With DD-PBE0 on HSE06 geometries, we obtain for the Sc–vacancy complex (Sc_Mg–V_Mg) in B1 MgO (charge state 0, total spin 1/2, point group approx. Cs) (remark: HSE06, which gave the structure, may spread the hole too far) a total spin population on the Mg atoms of -0.01 electrons, a total spin population on the O atoms of 1.01 electrons and a total spin population on the Sc atoms of 0.00 electrons.